First-principles data

- Cr4ZrSe8 in P-3m1, lattice parameters set to Cr4TiSe8 values: mBEEF calculated band gap 0.00 eV